{"formula": "gaseous Ru(CO)3(N2)", "case": "name: tricarbonyl(dinitrogen)ruthenium", "xc": "ωB97X-D3(BJ)", "Hirshfeld charge of the ruthenium atom [e]": 0.15, "Hirshfeld q_min(CO ligand) [e]": -0.09, "highest Hirshfeld charge on any carbonyl ligand [e]": -0.05, "Hirshfeld charge on the dinitrogen ligand [e]": 0.08}
{"formula": "one Ag atom on free-standing monolayer 1H-WSe2 with one Se vacancy in the upper face", "case": "where it lands from below", "xc": "r2SCAN+rVV10", "remark": "this method missed its lab check", "height relative to the layer mid-plane (negative below) [Å]": -3.80}
{"formula": "gaseous ScCp2", "case": "name: bis(cyclopentadienyl)scandium", "xc": "ωB97X-D3(BJ)", "zero-point vibrational energy (ZPVE) [eV]": 4.551}
{"formula": "Ca and Ti co-doped wurtzite AlN (12.5% and 12.5% of cation sites, respectively)", "case": "cell and ions relaxed to zero stress, one Al₃₆Ca₆Ti₆N₄₈ SQS cell, single ferroelectric domain", "xc": "DFT-LDA", "remark": "not checked against measurements", "elastic modulus C11 [GPa]": 306, "elastic modulus C12 [GPa]": 146, "elastic modulus C13 [GPa]": 122, "elastic modulus C33 [GPa]": 252, "elastic modulus C44 [GPa]": 91}
{"formula": "amorphous HfO2 with 6.7 OH per nm²", "case": "reaction O-H* + Ru(EtCp)2 → O-Ru(EtCp)* + EtCpH (Ru(EtCp)2 = bis(ethylcyclopentadienyl)ruthenium) at a full inhibitor layer of butylphosphonic acid (bound by BuPO3H2 + OH* → PC4H10O3* + H2O; 3.3 per nm²), 1.19 nm² cell, gas at 10 Pa", "xc": "transition-state theory on HSE06-D3(BJ)//r2SCAN+rVV10", "remark": "not checked against measurements; one patch of a glass that a learned potential made; with estimated vibrations", "log10 of the first-order rate constant for reaction of the adsorbed species, in s⁻¹, at 250 °C": -25.3}
{"formula": "the gas-phase dissociative ionization e⁻ + ZrCl(NH2) → ZrCl + NH2⁺ + 2 e⁻", "xc": "PBE0-D3(BJ)//ωB97X-D3(BJ)", "remark": "not checked against measurements; a ground state's spin is unsure", "thermochemical onset at 0 K [eV]": 15.44}
{"formula": "gas-phase reaction Rh(C5Me5)(chd) + NH3 → Rh(NH2)(chd) + C5Me5H", "case": "chd: 1,3-cyclohexadiene", "xc": "PBE0-D3(BJ)", "remark": "not checked against measurements; the saddle lies below the separated products; the barrier from the reactants' complex may be much higher", "enthalpy of activation, ΔH‡, at T = 298 K for a single step, with separated reactants as the zero of enthalpy [kJ/mol]": 176.9, "activation entropy ΔS‡ at 298 K and 1 bar, elementary step, referenced to the isolated reactants [J/(mol K)]": -160}
{"formula": "tetragonal Pt-Al compound Pt₃Al", "sg": "P4/mbm", "case": "at the r2SCAN equilibrium geometry", "xc": "r2SCAN + Boltzmann transport with a constant mean free path", "remark": "this method missed its lab check; the mean Hall coefficient's sign depends on the scattering that is assumed; the bands' parts of the mean Hall coefficient nearly cancel, so unequal scattering could change even its sign", "weak-field ordinary Hall coefficient at 295 K with the magnetic field along the a axis [×10⁻¹⁰ m³/C]": -1.55, "weak-field ordinary Hall constant at 295 K for a c-axis field (positive if hole-like) [×10⁻¹⁰ m³/C]": 0.559, "directionally averaged low-field Hall coefficient R0 at T = 295 K [×10⁻¹⁰ m³/C]": -0.848}
{"formula": "the aqueous cleavage of the Si-O bond of SiH-O at a corner of the cage Si4O6, whose other corners bear H (a cluster model of hydrogen silsesquioxane) by HF2⁻", "case": "3 further explicit waters, etchant at 1 mol/L, associative path", "xc": "r2SCAN-D4/SMD//B3LYP-D4", "remark": "this method missed its lab check; rough, as its top isn't a saddle", "largest free energy barrier at 25 °C measured from the reactants or any preceding minimum [kJ/mol]": 29.8, "log10(k_Eyring/s⁻¹) per bond at 25 °C with 1 mol/L etchant": 7.6}
{"formula": "a-Si₃N₄ surface bearing 4.3 NH₂ groups and 4.3 NH groups per nm²", "case": "reaction N-H* + HfCpCl3 → N-Hf(C5H5)Cl2* + HCl (HfCpCl3 = trichloro(cyclopentadienyl)hafnium), 10 Pa gas pressure, 1.16 nm² cell", "xc": "transition-state theory on rev-vdW-DF2//r2SCAN+rVV10", "remark": "this method missed its lab check on sticking probabilities; its edge-sharing tetrahedra may be unusually reactive; one patch of a glass that a learned potential made; the slab has a lower form", "Arrhenius Ea of the reaction from the adsorbed state at 250 °C [eV]": 0.67, "log10 of the first-order rate constant for reaction of the adsorbed species, in s⁻¹, at 250 °C": 5.7, "log10 γ (γ = reaction probability per collision) at 250 °C": -3.0}
{"formula": "Al6Re", "sg": "Cmcm", "case": "interstitial N", "xc": "RPBE", "remark": "not checked against measurements", "ΔEf relative to the most stable N site (Al-rich limit set by E_f = 0 for a native defect) [eV]": 0.16, "ΔEf relative to the most stable N site (Re-rich limit set by E_f = 0 for a native defect) [eV]": 0.00, "formation energy relative to the most stable N site, at the midpoint of the chemical potential range [eV]": 0.00}
{"formula": "wurtzite AlN", "sg": "P63mc", "case": "O on N's site next to a vacancy of Al, charge -1, spin 1/2, about C1 symmetry, nucleus: N with 4 Al at 1.89 to 1.90 Å, 2.9 Å from the atom with the most spin", "xc": "HSE06 hybrid DFT", "isotropic hyperfine parameter A_iso of ¹⁴N [MHz]": 3.63, "dipolar hyperfine coupling T of ¹⁴N (A∥ = A_iso + 2T) [MHz]": 2.37, "¹⁴N nuclear quadrupole coupling constant [MHz]": -0.06, "net spin within the atom's Voronoi cell [electrons]": 0.039, "atomic s spin population ρs (PAW sphere) [electrons]": 0.002, "p contribution to the site's PAW-sphere spin magnetisation [electrons]": 0.030}